## CuPt2S4 in P2/m, temperature: 300 K
DFT-r2SCAN results
median mean free path Λ of thermal energy carriers: 120 nm
κ-weighted median phonon speed: 2.4 km/s
median relaxation time of heat-carrying phonons: 45 ps